When K2Ru3BeP4 [C222] is calculated with r²SCAN+rVV10, the atomic volume is 19 A^3/atom.

We ran r²SCAN+rVV10 on Ba4AsCl5 [Immm, orthorhombic] and found that its atomic volume is 36 A^3/atom.